Simulation summary

monoclinic ZrO2 in P2_1/c, nearest-neighbor Cl_O–Hf_Zr pair, charge 0, spin 1/2, on the O site with 3 Zr at a mean 2.09 Å, about C1 symmetry, nucleus: Zr with 7 O at 2.03 to 2.32 Å, 4.02 Å from the atom with the most spin
functional: r²SCAN on HSE06 geometries
remark: hardly checked against measurements for such a metal; much of the isotropic part may be the PAW potential's error; the isotropic part is numerically unsure by about 3 MHz; the orbital term is left out, and may be large; the isotropic part lacks core polarization; in a test radical the isotropic part was over 25% off the all-electron value
⁹¹Zr Fermi contact term A_iso: 5.37 MHz

ZrHfO4 in Pc, nearest-neighbor C_O–Sc_Hf pair, polar orthorhombic phase, Hf and Zr in alternate (001) planes, charge +2, spin 1/2, on the O site with 1 Hf and 2 Zr at a mean 2.11 Å, about C1 symmetry, nucleus: Zr with 6 O at 2.02 to 2.35 Å and 1 C at 2.22 Å, 2.22 Å from the atom with the most spin
functional: PBEsol on HSE06 geometries
remark: the isotropic part is numerically unsure by about 3 MHz; the isotropic part lacks core polarization
⁹¹Zr Fermi contact term A_iso: 5.63 MHz

zircon-type ZrSiO4, nearest-neighbor N_O–N_O pair, charge -1, spin 1/2, about C1 symmetry, nucleus: Zr with 2 N at 2.04 to 2.26 Å and 6 O at 2.17 to 2.38 Å, 2.26 Å from the atom with the most spin
functional: DD-PBE0 on HSE06 geometries
remark: this charge is never the stable one; the isotropic part is numerically unsure by about 3 MHz; the isotropic part lacks core polarization
⁹¹Zr Fermi contact term A_iso: 8.98 MHz